First-principles data

| crystal | symmetry | case | lab value | method | remark | result |
|---|---|---|---|---|---|---|
| orthorhombic B₂CoNi | Pmn2₁ | - | - | DFT (LDA) | doubtful: it includes the strain energy of another functional's geometry | formation energy from the elements -0.39 eV atom⁻¹ |
| monoclinic Ge₂SSnTe₂ | Cm | - | - | DFT-PBE | - | calculated Eg^dir 0.604 eV |
| ferrite (Fe) | - | - | saturation moment per atom 2.219 μB (bcc, extrapolated to 0 K) | DFT-PBE | - | total magnetic moment per atom 2.20 Bohr magnetons per atom |
| hexagonal AlSiSr | P6̄m2 | gallium incorporated on the aluminum sublattice (Ga_Al), 1 in 8 | - | LAK | doubtful: it includes the strain energy of another functional's geometry | ΔE_sub -0.18 eV |